Computed values

DFT-PBEsol run on In2Al2S5O (C2), +2% uniaxial strain along [100] finished: longest center-to-vertex distance in the Al coordination polyhedron = 2.037 Å, average transverse strain = -0.650 %